Simulation summary

With G0W0@ωB97X-D3(BJ)//ωB97X-D3(BJ), we obtain for gaseous GeMeI3 (name: triiodo(methyl)germane) (remark: not checked against measurements) a binding energy of occupied level 9 (counted from the highest, with levels of like energy grouped) of 21.2 eV, a binding energy of occupied level 10 (counted from the highest, with levels of like energy grouped) of 22.3 eV and a binding energy of occupied level 11 (counted from the highest, with levels of like energy grouped) of 23.3 eV.